Relaxed structures from a DFT study of Te on As's site next to a vacancy of Ga in GaAs (F-43m)

They can include metastable forms and reference structures, such as a clean host or a free molecule. Learned potentials proposed many of the starting structures, and made any amorphous part.

A periodic cell (As127Ga127Te, charge -2), relaxed in r2SCAN:
255
Lattice="-11.3357 11.3357 11.3357 11.3357 -11.3357 11.3357 11.3357 11.3357 -11.3357" pbc="T T T"
As 7.091 7.092 -7.088
As 9.92 9.921 -7.089
Ga 5.677 5.677 -5.668
Ga 11.337 5.668 -5.667
Ga 17.006 5.659 -5.657
Ga 8.506 8.507 -5.669
Ga 14.167 8.501 -5.666
Ga 5.668 11.338 -5.667
Ga 8.501 14.168 -5.666
Ga 5.658 17.007 -5.657
As 7.08 4.247 -4.249
As 9.918 7.085 -4.249
As 15.583 7.085 -4.25
As 7.084 9.918 -4.249
As 12.75 9.919 -4.248
As 9.918 12.75 -4.248
As 7.084 15.584 -4.25
Ga 11.333 2.832 -2.833
Ga 17.012 2.836 -2.826
Ga 8.497 5.665 -2.833
Ga 14.166 5.667 -2.83
Ga 5.664 8.498 -2.833
Ga 11.331 8.504 -2.825
Ga 2.832 11.334 -2.833
Ga 8.503 11.331 -2.825
Ga 5.667 14.167 -2.83
Ga 2.836 17.012 -2.826
As 7.083 1.413 -1.412
As 12.754 1.418 -1.416
As 4.243 4.243 -1.419
As 9.917 4.248 -1.417
As 15.583 4.252 -1.413
As 1.412 7.084 -1.412
As 7.081 7.082 -1.417
As 12.748 7.08 -1.416
As 4.247 9.917 -1.417
As 9.917 9.918 -1.404
As 7.08 12.748 -1.416
As 1.417 12.754 -1.416
As 4.251 15.583 -1.413
Ga 11.334 0.002 0
Ga 17.01 0.011 -0.007
Ga 2.809 2.81 -0.025
Ga 8.497 2.831 0.001
Ga 14.164 2.841 0.007
Ga 19.829 2.836 -0.009
Ga 5.659 5.66 -0.005
Ga 11.324 5.671 0.009
Ga 16.995 5.672 0.008
Ga 2.831 8.498 0.001
Ga 8.494 8.495 0.015
Ga 14.154 8.502 0.009
Ga 0.001 11.335 0
Ga 5.671 11.325 0.009
Ga 2.84 14.165 0.007
Ga 8.502 14.154 0.009
Ga 0.011 17.011 -0.007
Ga 5.672 16.995 0.008
Ga 2.836 19.829 -0.009
As 7.084 -1.418 1.42
As 12.753 -1.416 1.416
As 4.243 1.415 1.41
As 9.919 1.418 1.42
As 15.585 1.418 1.418
As 21.254 1.414 1.406
As 1.414 4.244 1.41
As 7.08 4.248 1.416
As 12.75 4.258 1.424
As 18.416 4.252 1.42
As -1.419 7.085 1.42
As 4.247 7.081 1.416
As 9.921 7.087 1.423
As 15.578 7.087 1.425
As 1.417 9.919 1.42
As 7.086 9.922 1.423
As 12.727 9.89 1.429
As 9.889 12.728 1.429
As -1.417 12.754 1.416
As 4.257 12.751 1.424
As 1.418 15.585 1.418
As 7.086 15.579 1.425
As 4.251 18.417 1.42
As 1.414 21.254 1.406
Ga 5.667 -2.838 2.837
Ga 17.009 -2.827 2.827
Ga 2.828 -0.006 2.824
Ga 8.501 -0.002 2.835
Ga 14.168 0.005 2.835
Ga 19.838 0.005 2.825
Ga -0.006 2.829 2.824
Ga 5.66 2.829 2.827
Ga 11.329 2.844 2.839
Ga 16.995 2.841 2.838
Ga -2.838 5.667 2.837
Ga 2.829 5.66 2.827
Ga 8.493 5.677 2.831
Ga -0.003 8.501 2.835
Ga 5.676 8.494 2.831
Ga 2.843 11.33 2.839
Ga 0.005 14.168 2.835
Ga -2.827 17.01 2.827
Ga 2.84 16.996 2.838
Ga 0.004 19.839 2.825
Ga 14.145 5.692 2.858
Ga 11.235 8.555 2.916
Ga 8.554 11.235 2.916
Ga 5.692 14.146 2.858
As 15.587 -1.416 4.25
As 1.415 1.415 4.247
As 18.419 1.418 4.249
As 4.249 4.25 4.25
As -1.417 15.587 4.25
As 1.417 18.419 4.249
As 7.08 -4.252 4.255
As 12.749 -4.251 4.253
As 4.247 -1.416 4.25
As 9.918 -1.419 4.253
As 7.083 1.418 4.25
As 12.75 1.421 4.253
As -1.417 4.248 4.25
As 9.918 4.262 4.254
As 15.579 4.258 4.253
As -4.252 7.08 4.255
As 1.418 7.084 4.25
As 7.092 7.092 4.258
As 12.744 7.118 4.259
As -1.42 9.919 4.253
As 4.262 9.919 4.254
As 7.117 12.744 4.259
As -4.252 12.75 4.253
As 1.421 12.751 4.253
As 4.257 15.58 4.253
As 10.058 10.059 4.4
Ga 8.567 8.567 5.589
Ga 8.503 -2.842 5.672
Ga 14.17 -2.836 5.667
Ga 0 0 5.667
Ga 5.668 -0.001 5.666
Ga 11.335 0.001 5.668
Ga 2.832 2.833 5.662
Ga 8.502 2.843 5.663
Ga 14.164 2.844 5.674
Ga -0.002 5.668 5.666
Ga 5.675 5.675 5.657
Ga 11.332 5.701 5.671
Ga -2.843 8.504 5.672
Ga 2.842 8.503 5.663
Ga 0.001 11.336 5.668
Ga 5.7 11.332 5.671
Ga -2.836 14.171 5.667
Ga 2.843 14.164 5.674
Ga 14.087 8.555 5.768
Ga 8.554 14.087 5.768
As 12.603 10.059 6.945
As 10.058 12.604 6.945
As 12.727 -7.097 7.114
As 9.917 -4.263 7.086
As 15.582 -4.255 7.087
As 7.084 -1.419 7.085
As 12.75 -1.419 7.085
As 4.251 1.418 7.084
As 9.92 1.421 7.083
As 15.583 1.418 7.084
As 1.418 4.252 7.084
As 7.089 4.26 7.084
As 12.749 4.262 7.085
As -1.419 7.085 7.085
As 4.26 7.09 7.084
As 9.924 7.122 7.079
As 15.58 7.087 7.082
As -4.264 9.918 7.086
As 1.421 9.921 7.083
As 7.121 9.924 7.079
As -7.098 12.728 7.114
As 4.262 12.75 7.085
As -1.42 12.75 7.085
As 1.417 15.583 7.084
As 7.086 15.58 7.082
Ga 11.414 8.567 8.436
Ga 8.567 11.415 8.436
Ga 8.494 -5.682 8.509
Ga 14.154 -5.677 8.501
Ga 5.664 -2.834 8.506
Ga 11.331 -2.842 8.5
Ga 2.835 0.001 8.503
Ga 8.506 0.001 8.497
Ga 0 2.835 8.503
Ga 5.674 2.841 8.494
Ga 11.34 2.843 8.501
Ga -2.835 5.665 8.506
Ga 2.841 5.674 8.494
Ga 8.523 5.696 8.48
Ga -5.683 8.494 8.509
Ga 0 8.507 8.497
Ga 5.695 8.524 8.48
Ga -2.843 11.331 8.5
Ga 2.842 11.34 8.5
Ga -5.678 14.154 8.501
As 9.921 -7.091 9.916
As 7.081 -4.251 9.922
As 4.246 -1.419 9.923
As 9.918 -1.419 9.919
As 1.414 1.414 9.919
As 7.091 1.42 9.912
As -1.42 4.247 9.923
As 4.254 4.255 9.916
As 9.919 4.26 9.914
As -4.251 7.082 9.922
As 1.42 7.092 9.912
As 7.092 7.093 9.911
As 12.745 7.092 9.911
As -7.092 9.921 9.916
As -1.419 9.918 9.919
As 4.26 9.92 9.914
As 9.924 9.924 9.882
As 7.092 12.746 9.911
Ga 11.324 -5.677 11.332
Ga 8.497 -2.834 11.339
Ga 5.677 0 11.326
Ga 2.834 2.834 11.328
Ga 8.508 2.841 11.329
Ga 0 5.677 11.326
Ga 5.678 5.678 11.325
Ga -2.835 8.498 11.339
Ga 2.84 8.509 11.329
Ga 8.523 8.524 11.308
Ga -5.677 11.325 11.332
Ga 11.332 11.332 11.303
Ga 0.003 0.003 11.356
As 4.265 1.422 12.738
As 1.421 4.265 12.738
As 7.087 4.255 12.749
As 4.254 7.088 12.749
As 9.919 7.09 12.743
As 7.089 9.92 12.743
As 7.08 -1.419 12.757
As -1.42 7.081 12.757
Ga 2.884 -0.052 14.119
Ga -0.053 2.884 14.119
Ga 5.658 -2.833 14.185
Ga 8.5 0.001 14.168
Ga 5.675 2.834 14.169
Ga -2.834 5.659 14.185
Ga 2.834 5.675 14.169
Ga 0 8.5 14.168
As 4.238 -1.446 15.612
As -1.447 4.239 15.612
As 4.264 4.265 15.582
Te 1.276 1.276 15.727
Ga 5.647 0.003 17
Ga 0.003 5.648 17
Ga 2.884 2.884 17.056
Ga 2.751 -0.1 19.785
Ga -0.101 2.752 19.785
As 1.408 1.408 21.221
